Simulation summary

compound, symmetry, case, theory, remark, base-10 logarithm of the solid solubility of bromine at 100 °C in atoms per matrix atom, base-10 logarithm of the solid solubility of bromine at 400 °C in atoms per matrix atom, base-10 logarithm of the solid solubility of bromine at 800 °C in atoms per matrix atom
TiAlN2, I41/amd, "interstitial Br, Br takes a site of N and pushes that atom out, under 1 bar each of HBr and H2, if no compound forms", DFT (r2SCAN), "not checked against measurements; the small cell strains the interstitial, raising its energy", -148.5, -84.7, -55.1
Pd (palladium), "Fm-3m, #225", "Br interstitial defect, p(Br2) = 1 bar, compound formation neglected", r²SCAN+rVV10 on rescaled r²SCAN geometries, "not checked against measurements; run without spin, though r2SCAN would give the crystal moments; the small cell strains the interstitial, raising its energy", -58.2, -34.5, -23.5
TaN (tantalum nitride), "P-62m, #189", "Br interstitial defect, Br pushes one N aside and takes its lattice position, Br2 atmosphere at 1 bar, barring compound formation", PBEsol on rescaled r²SCAN geometries, "not checked against measurements; the small cell strains the interstitial, raising its energy", -122.5, -70.3, -46.0
HfN (hafnium nitride), "Fm-3m, #225", "Br interstitial defect, kick-out configuration with Br on the N site, in equilibrium with 1 bar HBr and 1 bar H2, provided no compound precipitates", PBEsol on rescaled r²SCAN geometries, "not checked against measurements; the small cell strains the interstitial, raising its energy", -147.7, -84.1, -54.6